Calculated properties

We ran r2SCAN meta-GGA on BaLuAgS3 (Cmcm) (-0.5% biaxial strain in the (001) plane) and found that its hole mass (harmonic mean over directions) is 0.611 m_e, its energy relative to the unstrained cell is 0.589 meV/atom and its mean in-plane stress, positive in tension is -0.639 GPa.